First-principles data

crystal, space group, case, theory, remark, result
Σ9 (771)/(-5-57)[1-10] asymmetric tilt grain boundary in diamond-cubic C, -, -, DFT-r2SCAN, a lower structure may exist, smallest C-C interatomic spacing 1.44 angstrom
SiO₂(101) surface (α-cristobalite) bearing 4.9 OH/nm² as single silanols, -, "reaction O-Hf(NEtMe)3* + glycol → O-Hf(NEtMe)2(OCH2CH2OH)* + HNEtMe (co-reactant's ligand exchange; following O-H* + Hf(NEtMe)4 → O-Hf(NEtMe)3* + HNEtMe; the grafted Hf is bonded to one O and one OH of the surface), 1.63 nm² simulation cell", transition-state theory on rev-vdW-DF2//r²SCAN+rVV10, r2SCAN+rVV10 missed its lab check on barriers, "log10 k (s⁻¹) for barrier crossing from the adsorbed state, 100 °C 10.6; log10 k (s⁻¹) for barrier crossing from the adsorbed state, 200 °C 11.0; log10 k (s⁻¹) for barrier crossing from the adsorbed state, 300 °C 11.2; log10 k (s⁻¹) for barrier crossing from the adsorbed state, 400 °C 11.4"
substitutional N on the O site in amorphous In-Zn-O (In:Zn = 1:5), -, -, DFT-r2SCAN, "a learned potential made the glass; not checked against measurements, and a related check on crystals missed; a single hole may be bound too weakly", standard deviation over sites of the effective correlation energy U 0.29 eV
surface reaction N₂H₄(ads) → 2 NH₂(ads) on Rh(111) with NH preadsorbed at a coverage of 4.0 nm⁻², -, periodic surface cell of 1.01 square nanometres, harmonic transition-state theory on r²SCAN+rVV10//rev-vdW-DF2, the same calculation in rev-vdW-DF2 missed its lab check on clean surfaces' barriers; any barrier to entering the layer is left out; the slab's lower magnetic state isn't used, "log10(reaction probability per collision from the gas) at 300 °C, site blocking by the layer ignored 0.0"
Ni₃Si, Pm3̄m, migration of the nitrogen interstitial, DFT-r2SCAN, not checked against measurements; reaching this path from the most stable site may cost more, classical energy barrier to three-dimensional migration (no ZPE) 1.20 eV; ZPE-corrected migration barrier for 3D diffusion 1.15 eV
CH₃CH(CH₃)OH* dissociation to CH₃CH(CH₃)O* + H* at the (111) surface of copper, -, -, RPBE//rev-vdW-DF2, "the reactant is unbound in this method, so this means little", "forward barrier Ea,fwd, referenced to the adsorbed reactant 1.33 eV"
single copper adatom on the (110) surface of tungsten with half a monolayer of oxygen ordered (2×1) in threefold hollow sites, -, -, transition-state theory on r²SCAN+rVV10, this method missed its lab check on barriers, per-path rate constant for hopping in the lowest-barrier direction at 25 °C 670000 s⁻¹; per-path rate constant for hopping in the lowest-barrier direction at 100 °C 1.4e+07 s⁻¹; per-path rate constant for hopping in the lowest-barrier direction at 250 °C 4.3e+08 s⁻¹; per-path rate constant for hopping in the lowest-barrier direction at 400 °C 2.9e+09 s⁻¹
β-Ga₂O₃, -, "silver-on-gallium substitution (Ag_Ga), 6-fold O-coordinated Ga site, mean distance 2.00 Å, total magnetic moment 0 μB for q = +2 and 1 μB for q = +1", DFT-HSE06, -, "ΔQ (+2/+1) 1.90 amu^½ Å; largest atom displacement on changing charge state, +2/+1 0.21 angstrom"
ferroelectric orthorhombic HfO₂, -, "fluorine-on-oxygen substitution (F_O), charge 0, spin 1/2, on the O site with 3 Hf at a mean 2.10 Å, about C1 symmetry, nucleus: Hf with 7 O at 2.07 to 2.19 Å, 3.3 Å from the atom with the most spin", DFT-HSE06, "hardly checked against measurements for such a metal; this charge is never the stable one; the electron may be partly the host's own; the orbital term is left out, and may be large; the isotropic part lacks core polarization", A_iso(¹⁷⁷Hf) -10.0 MHz; b(¹⁷⁷Hf) in A∥ = a + 2b 2.15 MHz
the aqueous cleavage of the Si-N bond of Si(OH)3-NHCH3 (a cluster model of SiCN) by HF with H3O⁺, -, "3 further explicit waters, etchant at 1 mol/L, its parts already together, associative path", ωB97M-V/SMD//B3LYP-D4, this method missed its lab check; the change with temperature is unreliable; ωB97M-V's Si-N barriers are far below those from measured etch rates, "free energy of activation ΔG_act (80 °C, max. rise from reactants or any prior minimum) 35.8 kJ mol⁻¹; log10 of the Eyring rate constant per bond (s⁻¹) at 80 °C and 1 M preassociated etchant 7.6"
"P at the Σ3 STGB (boundary plane (111), tilt axis [11̄0]) in bcc Mo", -, "interstitial site, solute coverage 2.91 atoms/nm²", LAK + Landauer transport, the same calculation in r2SCAN missed its lab check on pure metals' clean boundaries; may not be converged, "solute-induced increase in specific grain boundary resistance 0.097 fΩ m²; resistance-area product 0.904 fΩ m²; ⟨R⟩, average electron reflection probability 51.2 %; area-normalized Landauer conductance 0.5668 ×10¹⁵ S/m²"
amorphous SiOₓ with x = 1.75 (modelled as Si40O70), -, "reaction Si-O + NH3 → Si-NH2 + H-O of one molecule with one Si-O bond, at one 1.61 Å bond picked as typical, with the attacked Si bonded to 4 O, and the leaving O to 2 Si at an angle of 142° to the bond", r²SCAN on r²SCAN+rVV10 geometries, "barely checked against measurements; the glass is a bond-switching model; other bonds change too; probably about 0.2 eV too low, to judge by coupled cluster on molecules; includes the molecule's move from another atom, where it may react more easily", energy barrier relative to the most stable pre-reaction complex at the bond 2.17 eV
amorphous Al₂O₃ on an amorphous In₃GaZn₂O₈ substrate, -, In atom (bonded to 4 O at 2.14 to 2.29 Å and 1 Zn at 2.60 Å; 2.2 Å from the defect's centre; 4.6 Å into the amorphous In3GaZn2O8 from the interface) at an O vacancy (charge 0; 2.8 Å into the amorphous In3GaZn2O8 from the interface) in a stack, r²SCAN ΔSCF on HSE06 geometries, atoms' shifts narrowly missed their lab check; one small model of the interface; includes a wider rearrangement of the stack, In 3d core-level shift relative to the same atom in the defect-free structure -0.84 eV
regular Ga-O bond near the interface of Al2O3 on Ga-terminated GaAs(001), -, "0.6 Å into the amorphous Al2O3 from interface 1, the upper cation-terminated (001) face of GaAs against Al2O3, total charge 0, reaction: Ga-O + H2 → Ga-H + H-O", DFT-HSE06, one path at one site in one model; not checked against measurements, ΔEIS vs. neutral site + H₂(g) 0.64 eV; relative energy of the transition state (zero: separated neutral site and H₂ gas molecule) 1.58 eV; final-state energy relative to the isolated neutral site and gas-phase H₂ 1.08 eV
5-layer stack of WS2 in AbA CaC BcB CbC BcB stacking, -, "site letters run upward through the stack, cations lowercase and anions uppercase", r²SCAN+rVV10, not checked against measurements, site-averaged electrostatic potential difference φ_2 − φ_1 (layers indexed bottom to top) 61.3 mV; upward e⁻ transfer (layer 1 → layer 2) -1.72 ×10¹² cm⁻²; site-averaged electrostatic potential difference φ_3 − φ_2 (layers indexed bottom to top) 55.2 mV; upward e⁻ transfer (layer 2 → layer 3) -1.69 ×10¹² cm⁻²; site-averaged electrostatic potential difference φ_4 − φ_3 (layers indexed bottom to top) -0.6 mV; upward e⁻ transfer (layer 3 → layer 4) 0.04 ×10¹² cm⁻²
Cl atom loss from gaseous SbCl₅ to form SbCl₄, -, -, B2GP-PLYP-D3(BJ)//ωB97X-D3(BJ), not checked against measurements, "bond strength (BDE, 0 K) 2.36 eV"
H loss from adsorbed HCN to give CN* and H* on the Al/Ni termination of NiAl(110) after preadsorption of 7.5 Al(CH₃)/nm², -, periodic surface cell of 0.94 square nanometres, r²SCAN+rVV10//rev-vdW-DF2, "the same calculation in rev-vdW-DF2 missed its lab check on clean surfaces' barriers; the barrier may be too high, as the path starts above the reactants' lowest state; the saddle has no imaginary mode on a rigid slab; the layer rearranges into a higher form than its reference, and a lower one may exist", "TS energy vs. gas-phase reactant 1.45 eV; change in apparent activation energy relative to the clean surface, both measured from the gas phase 1.88 eV"
scission of surface-bound Zn(C₂H₅)Cl into surface-bound ZnCl and C₂H₅ on Ni(111), -, -, rev-vdW-DF2, "this method missed its lab check; only an estimate, as no saddle converged; a reactant or product has no intact minimum", TS energy vs. gas-phase reactant -1.11 eV
wurtzite-structure GaN containing 16.7 at.% zinc and 8.33 at.% tantalum relative to total cations, -, "zero stress, one Ga₃₆Zn₈Ta₄N₄₈ special quasirandom structure (SQS)", r²SCAN+rVV10, not checked against measurements, "ε11^S (static, ⊥ c) 10.53; ε33^S (static) 11.79"
gaseous HfCl(NH2)2, -, name: diamidochlorohafnium, ωB97M-V//ωB97X-D3(BJ), -, "Hf(5d) character of the hole left by vertical ionisation 58 %; Hf(6s) character of the hole left by vertical ionisation 35 %; contribution from outside the free atoms' occupied shells to the orbital emptied by vertical ionisation 6 %; r_rms (ionized orbital, vertical ionization) 1.7 angstrom"
"short-circuited WN/wz-Al₀.₆₇Sc₀.₃₃N/WN heterostructure (N-terminated electrodes, all layers (0001)-oriented)", -, "8 cation planes thick, ordered alloy with zigzag chains of the rarer cation, NiAs-type WN strained to fit the film, abrupt single-domain model, at the interface that the polarization points away from", r²SCAN+rVV10, not checked against measurements; an electrode reconstructed, "interfacial Sc–W contact density (Sc in the film, W in the electrode) 10.9 per nm²; min. contact length (film Sc to electrode W) 3.64 angstrom; interatomic distance averaged over Sc(film)···W(electrode) contacts 3.72 angstrom"
wet-etch reaction in which H₃PO₄ in water breaks the Si-Si bond of silicon modeled as a SiH(SiH₃)₂-SiH₃ cluster, -, "3 extra explicit H2O, [etchant] = 1 M, direct route, no adduct", PBE0-D3(BJ)/SMD//B3LYP-D4, this method missed its lab check, "free energy of activation ΔG_act (25 °C, max. rise from reactants or any prior minimum) 146.9 kJ mol⁻¹; log10 of the Eyring rate constant per bond (s⁻¹) at 25 °C and 1 M etchant -12.9"
gas-phase ion-pair formation e⁻ + ZnEt(NEt2) → ZnEt⁻ + NEt2⁺ (rearranged) + e⁻, -, -, PBE0-D3(BJ)//ωB97X-D3(BJ), not checked against measurements, 0 K thermochemical threshold energy 7.32 eV
amorphous In-Zn oxide (In:Zn = 1:3), -, "O atom (bonded to 1 In and 3 Zn; 2.77 Å from the defect) at interstitial H (charge +1; as a hydroxyl; nearest metals Zn at 2.5 Å, Zn at 2.5 Å, Zn at 2.6 Å, Zn at 2.6 Å and Zn at 2.6 Å)", DFT-r2SCAN, "not checked against measurements; a learned potential made the glass; includes a lasting rearrangement of the glass; without the cell's charged background, about 0.2 eV higher per unit of positive charge; with the core hole its sign may differ", initial-state O 1s core-level binding energy shift relative to the O average in the defect-free film -0.30 eV; initial-state O 1s core-level binding energy shift relative to the same atom in the defect-free structure -0.15 eV